Computed values

C2N4Nb4TaV (Cm, monoclinic); DFT-r2SCAN; cell volume per atom 10.7 Å³ per atom
C2SiW (P3m1, trigonal), point defect N_C (next to 3 Si and 1 W), 1/16 substitution; DFT (LDA); DOS near EF (about ±0.4 eV) 0.331 states/eV per atom
Na3As-type Na3P, point defect Te_P, 1/6 substitution; DFT-r2SCAN; computed largest spacing between adjacent energy levels near the Fermi level 0.745 eV; computed energy gap between occupied and unoccupied states 0.000 eV
mikasaite (Fe2O12S3), point defect Al_Fe (site 2 of 2), 1/4 substitution; DFT-PBEsol (remark: doubtful); energy of substitution -5.09 eV
ordered GaIn0.5Al0.5O3 (Cm, monoclinic); MACE-MPA-0 (machine-learned potential); elastic Debye temperature θD 506.6 K
AlAsGa2P2(11-20) surface (P3m1, trigonal), film thickness 7.8 Å; DFT-PBEsol; electron affinity χ 4.27 eV
ordered Hf0.5Ti0.5 (C2/m, monoclinic); DFT-PBE; formation energy 0.04 eV/atom
Au2GeK2Se4(010) surface (Fddd, orthorhombic), film thickness 7.0 Å; DFT (LDA) (remark: doubtful: it includes the strain energy of another functional's geometry); surface energy σ 0.25 J/m²
PtS4Sn (P3m1, trigonal), point defect Cr_Pt, 1/4 substitution; HSEsol; computed largest spacing between adjacent energy levels near the Fermi level 0.701 eV; computed energy gap between occupied and unoccupied states 0.172 eV; total magnetic moment per cell 2 Bohr magnetons; maximum local spin moment 3.134 Bohr magnetons
ordered In0.5Al0.5Bi (P-4m2, tetragonal); DFT-PBEsol; a-axis lattice constant 4.609 Å; lattice constant c 6.571 Å
O4SnV(100) surface (Cmmm, orthorhombic), film thickness 9.7 Å; vdW-DF-C09 (remark: doubtful: it includes the strain energy of another functional's geometry); surface energy σ 1.50 J/m²
YGaAlN3 (P21), (100) surface, 15.3 Å film; WC; IP 3.64 eV
AlB2-type B2Hf(11-20) surface (P6/mmm, hexagonal), film thickness 9.4 Å; DFT-r2SCAN; DOS near EF (about ±0.2 eV) 0.435 states/eV per atom
Ba2O4Ti(001) surface (I4/mmm, tetragonal), film thickness 20.2 Å; DFT-PBEsol; electron affinity χ 1.47 eV
Sc2In3AlN6 (Pm), neutral N vacancy (next to 1 Al, 3 In and 2 Sc), 24-atom cell, from the pure elements; DFT-r2SCAN; defect formation energy 3.06 eV
CoNi2Si6(10-10) surface (P-3m1, trigonal), film thickness 6.6 Å; MACE-MPA-0 (machine-learned potential); surface energy σ 1.43 J/m²